formula; system; method; remark; ²⁷Al Fermi contact coupling A_iso [MHz]; ²⁷Al anisotropic hyperfine constant b (A∥ = a + 2b) [MHz]
theta-alumina; defect pair of a missing Al atom and Hf incorporated on the Al sublattice, charge -1, spin 1/2, on the Al site with 4 O at a mean 1.77 Å and the Al site with 6 O at a mean 1.93 Å, about Cs symmetry, nucleus: Al with 6 O at 1.80 to 2.08 Å, part of the defect, 6.32 Å from the atom with the most spin; DD-PBE0 on HSE06 geometries; the isotropic part lacks core polarization; -0.01; 0.07